Computed values

Calculations on Mg2Ga2Se3Te2 (P-3m1) with PET-OMAD-S+D3(BJ) (machine-learned potential) yield a formation energy of -0.7 eV per atom.
Calculations on BaNi (P63/mmc) with r2SCAN meta-GGA yield a volume of 27 Å³ per atom.
Calculations on ZrGeC2 (P3m1) (constrained to the ZrSiC2 lattice) with r2SCAN meta-GGA yield a calculated band gap of 1.4 eV.
Calculations on Cd3Hg2S5 (R3m) (ε_[0001] = -2%, uniaxial) with r2SCAN meta-GGA yield a volume of 25 Å³ per atom.
Calculations on Sc2GaAlN4 (P2/m) (ε_[100] = -1%, uniaxial) with B3PW91 yield a calculated smallest direct gap of 2.569 eV.
With PET-OMat-S (machine-learned potential), we obtain for In4AlN4Sb (R3m) a formation energy of 0.0 eV per atom.
Calculations on RhAu2Zn3 (P4/mmm) with rev-vdW-DF2 yield a density of states within about 0.4 eV of the Fermi level of 0.275 states/eV per atom.
Calculations on BaAuSn (P63/mmc) ((11-20) in-plane biaxial strain of +1.5%) with DFT (PBEsol) yield a volume of 31 Å³ per atom.
Calculations on LiHf2Ti (P4/mmm) with HISS (remark: without LO-TO splitting) yield a highest zone-center phonon frequency of 385 cm⁻¹.
With DFT (PBEsol), we obtain for Sn3Se4Te2 (P-3m1) (constrained to the Pt3Se4Te2 lattice) a calculated band gap of 0.0 eV.
With DFT-LDA, we obtain for WIr2Cu (I4/mmm) a formation energy of -0.2 eV per atom.
With DFT (PBEsol), we obtain for BaAl2H2 (P-3m1) (remark: doubtful) a mean distance to the nearest neighbour of 1.918 Å and a mean distance from the Al site to its first shell of neighbours of 1.720 Å.